Computed values

1. zinc-blende AlAs (space group F-43m): GW (G0W0@LDA) computed E_gap 1.98 eV [expt.: band gap 2.16 eV (approximate)]
2. MgO8Zr4 (space group R-3m): MACE-MPA-0 (machine-learned potential) (remark: without LO-TO splitting) highest optical phonon frequency at Γ 523 cm-1